DFT results

DyAl3, film with its surfaces parallel to the (111) planes, thickness ~7 Å, Li replacing the outermost Dy atoms by DFT-PBEsol (remark: doubtful) → magnetic moment 0.38 μB/atom
Fe2Ge, (10-10) film, about 11 Å thick, with Pt for the outermost Fe by BLYP → magnetic moment 1.18 μB/atom
Ca4FeO5 (No. 87), (110) surface, d_slab = 10.4 Å by DFT-PBEsol → magnetic moment 0.41 μB/atom
VSnS4 (No. 14), (001) surface, d_slab = 6.2 Å by DFT (LDA) → magnetic moment 0.16 μB/atom
Ba2RhNi2 (R-3m), (10-10) surface, 3.7 Å film by HISS (remark: doubtful: a label or description may not fit the structure that was computed) → magnetic moment 0.38 μB/atom
U2Ir2In (P4/mbm), (100) surface, 3.8 Å film by DFT-r2SCAN → magnetic moment 0.95 μB/atom
VFeSb (No. 194) by HSE12s → magnetic moment 1.56 μB/atom
Fe2Co2PtNi (No. 164), (10-10) surface, d_slab = 14.0 Å by HSEsol → magnetic moment 1.91 μB/atom